rVV10 run on trigonal InAl2B5N8 (space group P3m1) finished: volume = 11.3 Å³ per atom
DFT (r2SCAN) run on monoclinic Mn2Ru5RhGa4 (space group Cm), +3% biaxial strain in the (010) plane (remark: not the ground state) finished: volume = 13.9 Å³ per atom
MACE-MPA-0 (machine-learned potential) run on Cr3Re4 (space group I4/mmm) finished: volume = 13.6 Å³ per atom
DFT (r2SCAN) run on tetragonal Mg4LaGe3 (space group P4/mmm) finished: volume = 22.0 Å³ per atom